{"formula": "hexagonal cadmium monosulfide", "case": "-1% uniaxial strain along [11-20]", "xc": "DFT (r2SCAN)", "a [Å]": 4.173, "lattice constant c [Å]": 6.789, "ρ [g cm⁻³]": 4.723, "mean nearest-neighbor separation [Å]": 2.544, "distance from sulfur to the closest atom in its first coordination shell [Å]": 2.544, "first-shell S bond distance (max.) [Å]": 2.551, "observed": "unstrained CdS (P63mc): a = 4.135 Å (300 K); unstrained CdS (greenockite, P63mc): density 4.819 g/cm³"}